- homogeneous gas reaction in which RhCl(PF3) oxidatively adds CH4 to afford RhH(CH3)Cl(PF3): transition-state theory with Eckart tunneling on PW6B95-D3(BJ)//ωB97X-D3(BJ) (remark: the same calculation in ωB97M-V missed its lab check on rates; needs a change of spin, so may be far slower; may be far slower at low pressure) log10 of the high-pressure-limit rate constant (cm³ molecule⁻¹ s⁻¹) for the singlet pathway at 100 °C -14.6, log10 of the high-pressure-limit rate constant (cm³ molecule⁻¹ s⁻¹) for the singlet pathway at 200 °C -14.3, log10 of the high-pressure-limit rate constant (cm³ molecule⁻¹ s⁻¹) for the singlet pathway at 300 °C -14.0, log10 of the high-pressure-limit rate constant (cm³ molecule⁻¹ s⁻¹) for the singlet pathway at 400 °C -13.8
- gas-phase reaction MoOCl4 + HOSiH2OSiH2OH → MoO(OSiH2OSiH2OH)Cl3 + HCl, second reactant: a molecular model of a pair of neighbouring silanols; surface modeled: silica: transition-state theory with Eckart tunneling on r²SCAN-D4//ωB97X-D3(BJ) (remark: not checked against measurements; a proton relay through the neighboring OH wasn't searched, and can be far lower) log10(k∞/cm³ molecule⁻¹ s⁻¹) at 100 °C -15.5, log10(k∞/cm³ molecule⁻¹ s⁻¹) at 200 °C -15.6, log10(k∞/cm³ molecule⁻¹ s⁻¹) at 300 °C -15.7, log10(k∞/cm³ molecule⁻¹ s⁻¹) at 400 °C -15.7
- gas-phase reaction CH3C(O)OH + cyclo[CH2SiH2CH2SiH2] → CH3SiH2CH2SiH2OC(CH3)O, second reactant: a molecular model of a carbosilane ring of two Si; surface modeled: a low-k organosilicate: transition-state theory with Eckart tunneling on PW6B95-D3(BJ)//ωB97X-D3(BJ) (remark: not checked against measurements) log10(k∞/cm³ molecule⁻¹ s⁻¹) at 100 °C -28.7, log10(k∞/cm³ molecule⁻¹ s⁻¹) at 200 °C -26.0, log10(k∞/cm³ molecule⁻¹ s⁻¹) at 300 °C -24.1, log10(k∞/cm³ molecule⁻¹ s⁻¹) at 400 °C -22.7
- bimolecular gas-phase abstraction step H + SiF4 → SiF3 + HF: transition-state theory with Eckart tunneling on r²SCAN-D4//ωB97X-D3(BJ) log10(k∞/cm³ molecule⁻¹ s⁻¹) at 100 °C -31.8, log10(k∞/cm³ molecule⁻¹ s⁻¹) at 200 °C -27.1, log10(k∞/cm³ molecule⁻¹ s⁻¹) at 300 °C -24.0, log10(k∞/cm³ molecule⁻¹ s⁻¹) at 400 °C -21.8
- gas-phase reaction RuO4 + B(OH)(OSiH3)2 → RuO3(OB(OSiH3)2)(OH), second reactant: a molecular model of boron's hydroxyl; surface modeled: silica: transition-state theory with Eckart tunneling on PW6B95-D3(BJ)//ωB97X-D3(BJ) (remark: not checked against measurements) log10(k∞/cm³ molecule⁻¹ s⁻¹) at 100 °C -31.7, log10(k∞/cm³ molecule⁻¹ s⁻¹) at 200 °C -28.1, log10(k∞/cm³ molecule⁻¹ s⁻¹) at 300 °C -25.7, log10(k∞/cm³ molecule⁻¹ s⁻¹) at 400 °C -24.0
- gas-phase protolysis MoOCl4 + HN(CH3)2 → MoO(N(CH3)2)Cl3 + HCl: transition-state theory with Eckart tunneling on PBE0-D3(BJ)//ωB97X-D3(BJ) (remark: the same calculation in ωB97M-V missed its lab check on rates) log10(k∞/cm³ molecule⁻¹ s⁻¹) at 100 °C -17.5, log10(k∞/cm³ molecule⁻¹ s⁻¹) at 200 °C -16.9, log10(k∞/cm³ molecule⁻¹ s⁻¹) at 300 °C -16.5, log10(k∞/cm³ molecule⁻¹ s⁻¹) at 400 °C -16.1
- gas-phase oxygen transfer RhCp + N2O → RhOCp + N2: transition-state theory with Eckart tunneling on PW6B95-D3(BJ)//ωB97X-D3(BJ) (remark: the same calculation in ωB97M-V missed its lab check on rates; needs a change of spin, so may be far slower; overstated, as the saddle lies below the reactants) log10 of the high-pressure-limit rate constant (cm³ molecule⁻¹ s⁻¹) for the triplet pathway at 100 °C -10.2, log10 of the high-pressure-limit rate constant (cm³ molecule⁻¹ s⁻¹) for the triplet pathway at 200 °C -10.7, log10 of the high-pressure-limit rate constant (cm³ molecule⁻¹ s⁻¹) for the triplet pathway at 300 °C -11.0, log10 of the high-pressure-limit rate constant (cm³ molecule⁻¹ s⁻¹) for the triplet pathway at 400 °C -11.2
- the gas-phase ligand exchange GeCl4 + AlI3 → GeCl3I + AlClI2: transition-state theory with Eckart tunneling on ωB97M-V//ωB97X-D3(BJ) (remark: not checked against measurements) log10(k∞/cm³ molecule⁻¹ s⁻¹) at 100 °C -20.5, log10(k∞/cm³ molecule⁻¹ s⁻¹) at 200 °C -19.4, log10(k∞/cm³ molecule⁻¹ s⁻¹) at 300 °C -18.6, log10(k∞/cm³ molecule⁻¹ s⁻¹) at 400 °C -18.1
- gas-phase ligand exchange Cu(Me-amd) + AlH3 → CuH + AlH2(Me-amd), Me-amd: N,N'-dimethylacetamidinate: transition-state theory with Eckart tunneling on CCSD(T)//ωB97X-D3(BJ) (remark: not checked against measurements; in ωB97M-V at 300 °C it's limited by collisions, so only an upper bound; overstated, as the saddle lies below the reactants; the pair may be trapped as a complex; its basis overbinds saddles with such heavy atoms, so the barrier is probably too low) log10(k∞/cm³ molecule⁻¹ s⁻¹) at 100 °C -9.4, log10(k∞/cm³ molecule⁻¹ s⁻¹) at 200 °C -9.3, log10(k∞/cm³ molecule⁻¹ s⁻¹) at 300 °C -9.3, log10(k∞/cm³ molecule⁻¹ s⁻¹) at 400 °C -9.2
- gas-phase reaction Zr(N(CH3)2)4 + cyclo[CH2SiH2CH2SiH2] → Zr(CH2SiH2CH2SiH2N(CH3)2)(N(CH3)2)3, second reactant: a molecular model of a carbosilane ring of two Si; surface modeled: a low-k organosilicate: transition-state theory with Eckart tunneling on ωB97M-V//ωB97X-D3(BJ) (remark: not checked against measurements; another of the model's groups binds in the highest saddle, which may lie too low) log10(k∞/cm³ molecule⁻¹ s⁻¹) at 100 °C -21.0, log10(k∞/cm³ molecule⁻¹ s⁻¹) at 200 °C -20.1, log10(k∞/cm³ molecule⁻¹ s⁻¹) at 300 °C -19.5, log10(k∞/cm³ molecule⁻¹ s⁻¹) at 400 °C -19.0
- gas-phase reaction MoH2Cp2 + SiH3NHSiH3 → MoH(N(SiH3)2)Cp2 + H2, second reactant: a molecular model of an imide bridge; surface modeled: silicon nitride: transition-state theory with Eckart tunneling on PW6B95-D3(BJ)//ωB97X-D3(BJ) (remark: not checked against measurements) log10(k∞/cm³ molecule⁻¹ s⁻¹) at 100 °C -45.0, log10(k∞/cm³ molecule⁻¹ s⁻¹) at 200 °C -38.7, log10(k∞/cm³ molecule⁻¹ s⁻¹) at 300 °C -34.5, log10(k∞/cm³ molecule⁻¹ s⁻¹) at 400 °C -31.5
- addition reaction WO2Cl2 + Si2H6 → W(SiH3O)2Cl2 in the gas phase: transition-state theory with Eckart tunneling on PW6B95-D3(BJ)//ωB97X-D3(BJ) (remark: not checked against measurements; spin-contaminated; needs a change of spin, so may be far slower; may be far slower at low pressure; a path in another spin may be far faster; strong spin-orbit coupling is left out) log10 of the high-pressure-limit rate constant (cm³ molecule⁻¹ s⁻¹) for the singlet pathway at 100 °C -40.1, log10 of the high-pressure-limit rate constant (cm³ molecule⁻¹ s⁻¹) for the singlet pathway at 200 °C -34.8, log10 of the high-pressure-limit rate constant (cm³ molecule⁻¹ s⁻¹) for the singlet pathway at 300 °C -31.2, log10 of the high-pressure-limit rate constant (cm³ molecule⁻¹ s⁻¹) for the singlet pathway at 400 °C -28.7
- gas-phase silylation reaction MoO2Br2 + SiH4 → MoO2(SiH3)Br + HBr: transition-state theory with Eckart tunneling on CCSD(T)//ωB97X-D3(BJ) (remark: not checked against measurements; its basis overbinds saddles with such heavy atoms, so the barrier is probably too low) log10(k∞/cm³ molecule⁻¹ s⁻¹) at 100 °C -35.5, log10(k∞/cm³ molecule⁻¹ s⁻¹) at 200 °C -30.6, log10(k∞/cm³ molecule⁻¹ s⁻¹) at 300 °C -27.4, log10(k∞/cm³ molecule⁻¹ s⁻¹) at 400 °C -25.1
- the gas-phase protolysis Ir(EtCp)(chd) + N2H4 → Ir(NH2NH)(chd) + EtCpH, EtCpH: 1-ethylcyclopentadiene, chd: 1,3-cyclohexadiene: transition-state theory with Eckart tunneling on PW6B95-D3(BJ)//ωB97X-D3(BJ) (remark: the same calculation in ωB97M-V missed its lab check on rates) log10(k∞/cm³ molecule⁻¹ s⁻¹) at 100 °C -37.4, log10(k∞/cm³ molecule⁻¹ s⁻¹) at 200 °C -32.5, log10(k∞/cm³ molecule⁻¹ s⁻¹) at 300 °C -29.3, log10(k∞/cm³ molecule⁻¹ s⁻¹) at 400 °C -27.1
- bimolecular gas-phase abstraction step SiH3 + HfCl4 → SiH3Cl + HfCl3: transition-state theory with Eckart tunneling on ωB97M-V//ωB97X-D3(BJ) (remark: not checked against measurements; strong spin-orbit coupling is left out) log10(k∞/cm³ molecule⁻¹ s⁻¹) at 100 °C -16.2, log10(k∞/cm³ molecule⁻¹ s⁻¹) at 200 °C -15.5, log10(k∞/cm³ molecule⁻¹ s⁻¹) at 300 °C -15.0, log10(k∞/cm³ molecule⁻¹ s⁻¹) at 400 °C -14.7
- gas-phase reaction MoCl5 + cyclo[NHSiH2NHSiH2] → Mo(NHSiH2NHSiH2Cl)Cl4, second reactant: a molecular model of a silazane ring of two Si; surface modeled: silicon nitride: transition-state theory with Eckart tunneling on PW6B95-D3(BJ)//ωB97X-D3(BJ) (remark: not checked against measurements; a structure keeps a stray imaginary mode; overstated, as the saddle lies below the reactants) log10(k∞/cm³ molecule⁻¹ s⁻¹) at 100 °C -9.6, log10(k∞/cm³ molecule⁻¹ s⁻¹) at 200 °C -10.3, log10(k∞/cm³ molecule⁻¹ s⁻¹) at 300 °C -11.2, log10(k∞/cm³ molecule⁻¹ s⁻¹) at 400 °C -11.9
- gas-phase protolysis Ru(EtCp)(dmpd) + HCOOH → Ru(EtCp)(HCOO) + Hdmpd, Hdmpd: 2,4-dimethyl-1,3-pentadiene, dmpd: 2,4-dimethylpentadienyl: transition-state theory with Eckart tunneling on PBE0-D3(BJ)//ωB97X-D3(BJ) (remark: the same calculation in ωB97M-V missed its lab check on rates; part of the path wasn't followed, so the barrier may be higher) log10(k∞/cm³ molecule⁻¹ s⁻¹) at 100 °C -24.4, log10(k∞/cm³ molecule⁻¹ s⁻¹) at 200 °C -22.4, log10(k∞/cm³ molecule⁻¹ s⁻¹) at 300 °C -21.1, log10(k∞/cm³ molecule⁻¹ s⁻¹) at 400 °C -20.1
- gas-phase protolysis Ni(CH2CHCH2)Cp + HCOOH → Ni(CH2CHCH2)(HCOO) + CpH: transition-state theory with Eckart tunneling on PW6B95-D3(BJ)//ωB97X-D3(BJ) (remark: the same calculation in ωB97M-V missed its lab check on rates; part of the path wasn't followed, so the barrier may be higher) log10(k∞/cm³ molecule⁻¹ s⁻¹) at 100 °C -23.8, log10(k∞/cm³ molecule⁻¹ s⁻¹) at 200 °C -21.9, log10(k∞/cm³ molecule⁻¹ s⁻¹) at 300 °C -20.7, log10(k∞/cm³ molecule⁻¹ s⁻¹) at 400 °C -19.8
- gas-phase reaction RuO4 + Si(CH3)(OSiH3)3 → RuO3(OSi(OSiH3)3)(CH3), second reactant: a molecular model of a methyl; surface modeled: a low-k organosilicate: transition-state theory with Eckart tunneling on r²SCAN-D4//ωB97X-D3(BJ) (remark: not checked against measurements; spin-contaminated) log10(k∞/cm³ molecule⁻¹ s⁻¹) at 100 °C -45.7, log10(k∞/cm³ molecule⁻¹ s⁻¹) at 200 °C -39.2, log10(k∞/cm³ molecule⁻¹ s⁻¹) at 300 °C -34.9, log10(k∞/cm³ molecule⁻¹ s⁻¹) at 400 °C -31.8
- ligand redistribution VOCl3(g) + AlH3(g) → VH(O)Cl2(g) + AlH2Cl(g): transition-state theory with Eckart tunneling on ωB97M-V//ωB97X-D3(BJ) (remark: not checked against measurements; in ωB97M-V at 300 °C it's limited by collisions, so only an upper bound; overstated, as the saddle lies below the reactants; the pair may be trapped as a complex) log10(k∞/cm³ molecule⁻¹ s⁻¹) at 100 °C -9.4, log10(k∞/cm³ molecule⁻¹ s⁻¹) at 200 °C -9.3, log10(k∞/cm³ molecule⁻¹ s⁻¹) at 300 °C -9.5, log10(k∞/cm³ molecule⁻¹ s⁻¹) at 400 °C -9.8
- gas-phase reaction GeH4 + CH3OH → GeH3OCH3 + H2: transition-state theory with Eckart tunneling on PBE0-D3(BJ)//ωB97X-D3(BJ) (remark: the same calculation in ωB97M-V missed its lab check on rates) log10(k∞/cm³ molecule⁻¹ s⁻¹) at 100 °C -35.6, log10(k∞/cm³ molecule⁻¹ s⁻¹) at 200 °C -30.8, log10(k∞/cm³ molecule⁻¹ s⁻¹) at 300 °C -27.6, log10(k∞/cm³ molecule⁻¹ s⁻¹) at 400 °C -25.3
- the gas-phase protolysis Ir(acac)(CO)2 + HN(CH3)2 → Ir(N(CH3)2)(CO)2 + Hacac, Hacac: acetylacetone (enol), acac: acetylacetonate: transition-state theory with Eckart tunneling on PBE0-D3(BJ)//ωB97X-D3(BJ) (remark: the same calculation in ωB97M-V missed its lab check on rates; a lower saddle may exist) log10(k∞/cm³ molecule⁻¹ s⁻¹) at 100 °C -27.2, log10(k∞/cm³ molecule⁻¹ s⁻¹) at 200 °C -24.6, log10(k∞/cm³ molecule⁻¹ s⁻¹) at 300 °C -22.8, log10(k∞/cm³ molecule⁻¹ s⁻¹) at 400 °C -21.6
- the gas-phase addition MoO2I2 + SiH4 → MoH(O)(SiH3O)I2: transition-state theory with Eckart tunneling on PBE0-D3(BJ)//ωB97X-D3(BJ) (remark: not checked against measurements; may be far slower at low pressure) log10(k∞/cm³ molecule⁻¹ s⁻¹) at 100 °C -23.9, log10(k∞/cm³ molecule⁻¹ s⁻¹) at 200 °C -21.7, log10(k∞/cm³ molecule⁻¹ s⁻¹) at 300 °C -20.2, log10(k∞/cm³ molecule⁻¹ s⁻¹) at 400 °C -19.2
- the gas-phase reaction Ru(C2H5)Cp(CO)2 + SiCl(OSiH3)3 → RuCpCl(CO)2 + Si(OSiH3)3(CH2CH3), second reactant: a molecular model of a chloride; surface modeled: silica: transition-state theory with Eckart tunneling on PW6B95-D3(BJ)//ωB97X-D3(BJ) (remark: not checked against measurements) log10(k∞/cm³ molecule⁻¹ s⁻¹) at 100 °C -40.5, log10(k∞/cm³ molecule⁻¹ s⁻¹) at 200 °C -35.7, log10(k∞/cm³ molecule⁻¹ s⁻¹) at 300 °C -32.5, log10(k∞/cm³ molecule⁻¹ s⁻¹) at 400 °C -30.3
- the gas-phase reaction MoOF4 + Si(OCH3)(OSiH3)3 → MoO(OSi(OSiH3)3)F3 + CH3F, second reactant: a molecular model of a methoxy group; surface modeled: silica: transition-state theory with Eckart tunneling on ωB97M-V//ωB97X-D3(BJ) (remark: not checked against measurements) log10(k∞/cm³ molecule⁻¹ s⁻¹) at 100 °C -42.5, log10(k∞/cm³ molecule⁻¹ s⁻¹) at 200 °C -36.8, log10(k∞/cm³ molecule⁻¹ s⁻¹) at 300 °C -33.1, log10(k∞/cm³ molecule⁻¹ s⁻¹) at 400 °C -30.4
- gas-phase oxidative addition MoCp(CO)(NO) + CH3OH → MoH(CH3O)Cp(CO)(NO): transition-state theory with Eckart tunneling on PBE0-D3(BJ)//ωB97X-D3(BJ) (ωB97X-V for some structures) (remark: the same calculation in ωB97M-V missed its lab check on rates; may be far slower at low pressure) log10(k∞/cm³ molecule⁻¹ s⁻¹) at 100 °C -13.3, log10(k∞/cm³ molecule⁻¹ s⁻¹) at 200 °C -13.7, log10(k∞/cm³ molecule⁻¹ s⁻¹) at 300 °C -13.8, log10(k∞/cm³ molecule⁻¹ s⁻¹) at 400 °C -13.9
- the gas-phase addition MoOF4 + SiH4 → Mo(SiH3)(OH)F4: transition-state theory with Eckart tunneling on CCSD(T)//ωB97X-D3(BJ) (remark: not checked against measurements; may be far slower at low pressure; its basis overbinds saddles with such heavy atoms, so the barrier is probably too low) log10(k∞/cm³ molecule⁻¹ s⁻¹) at 100 °C -44.6, log10(k∞/cm³ molecule⁻¹ s⁻¹) at 200 °C -38.0, log10(k∞/cm³ molecule⁻¹ s⁻¹) at 300 °C -33.6, log10(k∞/cm³ molecule⁻¹ s⁻¹) at 400 °C -30.4
- addition reaction MoO2I2 + H2O → MoO(OH)2I2 in the gas phase: transition-state theory with Eckart tunneling on PBE0-D3(BJ)//ωB97X-D3(BJ) (remark: not checked against measurements; may be far slower at low pressure) log10(k∞/cm³ molecule⁻¹ s⁻¹) at 100 °C -23.0, log10(k∞/cm³ molecule⁻¹ s⁻¹) at 200 °C -21.2, log10(k∞/cm³ molecule⁻¹ s⁻¹) at 300 °C -19.9, log10(k∞/cm³ molecule⁻¹ s⁻¹) at 400 °C -18.9
- homogeneous gas reaction in which MoCl4 oxidatively adds CH3OH to afford MoH(CH3O)Cl4: transition-state theory with Eckart tunneling on PW6B95-D3(BJ)//ωB97X-D3(BJ) (remark: the same calculation in ωB97M-V missed its lab check on rates; needs a change of spin, so may be far slower; may be far slower at low pressure; a path in another spin may be far faster) log10 of the high-pressure-limit rate constant (cm³ molecule⁻¹ s⁻¹) for the singlet pathway at 100 °C -41.9, log10 of the high-pressure-limit rate constant (cm³ molecule⁻¹ s⁻¹) for the singlet pathway at 200 °C -36.1, log10 of the high-pressure-limit rate constant (cm³ molecule⁻¹ s⁻¹) for the singlet pathway at 300 °C -32.3, log10 of the high-pressure-limit rate constant (cm³ molecule⁻¹ s⁻¹) for the singlet pathway at 400 °C -29.5
- gas-phase silylation reaction PtCl2(CO)2 + SiH4 → Pt(SiH3)Cl(CO)2 + HCl: transition-state theory with Eckart tunneling on PBE0-D3(BJ)//ωB97X-D3(BJ) (remark: not checked against measurements) log10(k∞/cm³ molecule⁻¹ s⁻¹) at 100 °C -27.2, log10(k∞/cm³ molecule⁻¹ s⁻¹) at 200 °C -24.2, log10(k∞/cm³ molecule⁻¹ s⁻¹) at 300 °C -22.2, log10(k∞/cm³ molecule⁻¹ s⁻¹) at 400 °C -20.8
- gas-phase silylation reaction CuCl + Si2H6 → Cu(SiH3) + SiH3Cl: transition-state theory with Eckart tunneling on CCSD(T)//ωB97X-D3(BJ) (remark: not checked against measurements; overstated, as the saddle lies below the reactants; its basis overbinds saddles with such heavy atoms, so the barrier is probably too low) log10(k∞/cm³ molecule⁻¹ s⁻¹) at 100 °C -9.8, log10(k∞/cm³ molecule⁻¹ s⁻¹) at 200 °C -10.3, log10(k∞/cm³ molecule⁻¹ s⁻¹) at 300 °C -10.7, log10(k∞/cm³ molecule⁻¹ s⁻¹) at 400 °C -11.0
- gas-phase reaction RhCl(CO)2 + H2O2 → Rh(OOH)(CO)2 + HCl: transition-state theory with Eckart tunneling on PW6B95-D3(BJ)//ωB97X-D3(BJ) (remark: the same calculation in ωB97M-V missed its lab check on rates) log10(k∞/cm³ molecule⁻¹ s⁻¹) at 100 °C -17.2, log10(k∞/cm³ molecule⁻¹ s⁻¹) at 200 °C -16.6, log10(k∞/cm³ molecule⁻¹ s⁻¹) at 300 °C -16.2, log10(k∞/cm³ molecule⁻¹ s⁻¹) at 400 °C -15.9